First-principles data

Crystal & Space group & Case & Functional & Surface energy [J/m²] \\
\hline
Ba2Pd17(11-20) surface & No. 166 & - & r²SCAN & 1.32 \\
In2O(PO4) & P-1 & (1-11) surface & r²SCAN & 0.80 \\
Ca4Ta6O19(100) surface & No. 197 & - & r²SCAN & 0.99 \\
LiCuIn2Se4(211) surface & No. 82 & - & r²SCAN & 0.57 \\
CALYO(100) surface & No. 107 & - & r²SCAN & 1.39 \\
ScTi2N2(103) surface & No. 71 & - & r²SCAN & 1.60 \\
Nb5Ga2Sb(100) surface & No. 140 & - & r²SCAN & 2.29 \\
orthorhombic perovskite lanthanum indate(120) surface & - & - & r²SCAN & 1.31 \\